compound & symmetry & measured & functional & remark & incompressibility [GPa] \\
\hline
orthorhombic La$_2$Zn$_2$Al$_4$SiGe & Amm2 & - & PET-OMAD-S (machine-learned potential) & - & 76 \\
monoclinic Nb$_6$C$_3$N$_2$ & C2/m & - & DFT-PBEsol & - & 271 \\
monoclinic Cd$_6$S$_2$Te$_3$Se & Cm & - & Stillinger-Weber (force field) & - & 49 \\
SrNiAuAg & R3m & - & DFT-HSE06 & - & 51 \\
cubic TiTa$_2$Mo & F$\bar{4}$3m & - & PET-OMat-S (machine-learned potential) & - & 172 \\
monoclinic Zn$_3$In$_3$AsP$_2$Te$_3$ & Cm & - & MACE-MPA-0+D3(BJ) (machine-learned potential) & - & 60 \\
hexagonal beryllium oxide (BeO) & P6$_3$/m & BeO (P63mc): bulk modulus = 220 GPa & DFT-PBEsol & - & 173 \\
trigonal CuPd$_2$In$_3$ & P$\bar{3}$m1 & - & DFT-PBEsol & - & 120 \\
Ga3Al3P2As4 & P3m1 & - & DFT-PBEsol & - & 75 \\
monoclinic Na$_2$SiGeH$_6$ & Pm & - & DFT-PBEsol & - & 16 \\
orthorhombic W$_4$TiC$_5$ & Amm2 & - & DFT-PBEsol & - & 360 \\
rhombohedral Be$_2$Mg$_2$Se$_3$Te & R3m & - & DFT-PBEsol & - & 53 \\
trigonal LaAuAs & P3m1 & - & DFT-PBEsol & - & 90 \\
Ruddlesden–Popper Ba$_3$Hf$_2$S$_7$ & I4/mmm & - & DFT-PBEsol & - & 68 \\
cubic BaAlF$_6$ & Fm$\bar{3}$m & - & DFT-PBEsol & - & 43 \\
rhombohedral SrNiCuZn & R3m & - & MACE-MPA-0 (machine-learned potential) & - & 47 \\
In2AlBSb4 & Amm2 & - & DFT-PBEsol & - & 53 \\
Y2ScNa3O6 & C2/m & - & MACE-MPA-0 (machine-learned potential) & - & 89 \\
trigonal B$_3$PAsSb & P3m1 & - & DFT-r2SCAN & - & 133 \\
tetragonal Cu$_2$CdSiSe$_4$ & I$\bar{4}$2m & - & DFT (LDA) & - & 75 \\
hexagonal Sc$_3$C & P6$_3$/mcm & - & DFT-PBEsol & - & 57 \\
orthorhombic Mg$_3$Zr$_2$TiPd$_6$ & Immm & - & EAM (force field) & - & 139 \\
tetragonal CsInTe$_2$ & I$\bar{4}$m2 & - & DFT-PBEsol & - & 23 \\
cubic Sr$_6$GeO$_8$ & Fm$\bar{3}$m & - & SevenNet-0+D3(BJ) (machine-learned potential) & - & 93 \\
Tl2PBi & I-42d & - & MACE-MPA-0 (machine-learned potential) & - & 35 \\
InGa3Te2S2 & P3m1 & - & DFT (LDA) & - & 31 \\
tetragonal ScIrZn$_2$ & I4/mmm & - & PET-OMAD-S (machine-learned potential) & - & 142 \\
tetragonal LaPtAsO & P4/nmm & - & MACE-MPA-0 (machine-learned potential) & - & 87 \\
Mo4Ir3Rh & I4/mmm & - & DFT-PBEsol & - & 330 \\
orthorhombic ScWO$_4$ & Cmmm & - & MACE-MPA-0 (machine-learned potential) & doubtful: it relaxed to a cell whose proportions differ from the given one's by over 8% & 185 \\
hexagonal ScAu$_4$Sn & P6/mmm & - & PET-OMat-S (machine-learned potential) & - & 93 \\
monoclinic Fr$_2$Li$_3$Cl$_5$ & C2/m & - & DFT-PBEsol & - & 19 \\